Simulation summary

crystal, space group, system, theory, remark, conduction-band effective mass [m₀], observed
WMoS2Se2, P-3m1, uniaxially strained by -1% along [1-100], GFN1-xTB (tight binding), doubtful: it relaxed to a cell whose proportions differ from the given one's by over 8%, 0.96, -
CuScW2O8, P2, -, GGA-PBEsol, doubtful, 2.35, -
Sn2ZrTiO6, P4/mmm, -, SCAN, doubtful, 0.80, -
GeSiO4, C2, uniaxially strained by -1.5% along [100], GGA-PBEsol, -, 0.59, -
K4ScTaCl12, R-3m, -, GGA-PBEsol, doubtful, 1.82, -
SnMoO5, Pm, -, GGA-PBE, -, 0.50, -
manganese(II) sulfide, Cmc21, -, GGA-PBE, doubtful, 1.31, -
Ga4Se3S, P3m1, +1% equibiaxial strain in (0001), PBE+D3(BJ), -, 0.12, -
YSc2Al3N6, C2/m, +2% biaxial strain in the (001) plane, LDA, -, 0.36, -
SnGe3S4, Pm, -, GGA-PBE, doubtful, 0.25, -
Ge3Hf3N8, P-6, -3% equibiaxial strain in (0001), r²SCAN, -, 0.32, -
4H-silicon carbide, -, -1.2% equibiaxial strain in (0001), GGA-PBE, -, 0.35, "unstrained SiC (4H, P63mc): electron mass 0.36 m_e (conductivity)"
YGaN2, Pmc21, -, r²SCAN, -, 0.25, -
Y3Si6N11, P4bm, -, GGA-PBEsol, doubtful, 1.93, -
Cd2Zn3Se4Te, Imm2, +1.5% equibiaxial strain in (001), GGA-PBE, -, 0.06, -
Ge3Si3N8, Pm, -1.2% equibiaxial strain in (100), GGA-PBE, -, 0.37, -